Calculated properties

[DFT (PBEsol)] MnP-type IrSi in Pnma, (100) surface, 11.1 Å film: E_surf = 2.85 J m⁻²
[DFT (PBE)] Ti5Nb in Cm, (010) surface, 4.3 Å film: E_surf = 1.89 J m⁻²
[HSE06+D3(BJ)] YSc₂In₃N₆ in Cm, neutral V_In defect (site 2 of 3), 24-site supercell (remark: doubtful): total spin magnetic moment of the cell = 3 μ_B
[DFT (PBE)] C40 TaSi₂, (0001) face, slab thickness = 11.0 Å: vacuum work function = 4.20 eV [observed: TaSi2 (P6222): work function = 4.71 eV (298 K)]
[PBEsol+U] PbS, film with its surfaces parallel to the (001) planes, t ≈ 15 Å, outermost Pb atoms replaced with Sn: ionization potential = 4.49 eV
[DFT (PBEsol)] TaMn₂Al in Fm-3m: cell length a = 5.924 Å, mass per unit volume = 10.15 g/cm3, mean nearest-neighbor separation = 2.565 Å, shortest nearest-neighbor distance = 2.565 Å
[DFT (PBEsol)] TiGe₂O₆ in C2 (remark: doubtful): hole effective mass m_h* harmonically averaged over directions = 3.848 mₑ
[DFT (PBEsol)] BaSr2Ti3O9 in P-3m1: cell length a = 5.543 Å, cell parameter along the c axis = 6.782 Å
[DFT (PBEsol)] Sc₂PtZn in Fm-3m, (110) face, slab thickness = 4.6 Å: vacuum work function = 3.63 eV
[r2SCAN meta-GGA] Cu₃Sn in P6₃/mmc, (0001) face, slab thickness = 6.4 Å (remark: doubtful): density of states within about 0.2 eV of the Fermi energy = 0.378 states/eV per atom
[SevenNet-l3i5+D3(BJ) (machine-learned potential)] Zr₂GeSiO₈ in I-4, neutral V_O defect (next to 1 Ge), 24-atom supercell, elemental reference states: E_form = 3.88 eV
[DFT-LDA] NbW₃S₈ in Pmm2, neutral V_W defect (site 3 of 3), 24-atom supercell, elemental reference states (remark: doubtful: it includes the strain energy of another functional's geometry): E_form = 6.54 eV